Computed values

Compound	System	Functional	Remark	log₁₀(k/s⁻¹) at 200 °C	log₁₀(k/s⁻¹) at 300 °C	log₁₀(k/s⁻¹) at 400 °C
Cl diffusion into the Si/Ti-terminated Ti5Si3(0001) surface	2.1 × 10¹⁴ Cl atoms/cm², from the preferred adsorption site to the preferred site up to 2.15 Å below the surface	RPBE + harmonic transition-state theory on rescaled rev-vdW-DF2 geometries and vibrations	not checked against measurements	-30.4	-22.9	-17.7